| Compound | Case | Functional | Bader partial charge on the reacting Ru atom in the transition-state structure [e] | Bader partial charge on the reacting C atom in the transition-state structure [e] | Bader partial charge on the reacting H atom in the transition-state structure [e] |
|---|---|---|---|---|---|
| Ru(0001) (clean surface) | reaction Ru(tmm)(CO)3 → C7H5O3Ru* + H* (by C-H scission; Ru(tmm)(CO)3 = tricarbonyl(trimethylenemethane)ruthenium) at a full inhibitor layer of hexanethiol (bound by HexSH → C6H13S* + ½ H2; 5.7 per nm²), less one molecule per cell,, A = 1.57 nm² per cell | r2SCAN+rVV10 | 0.12 | -0.36 | -0.04 |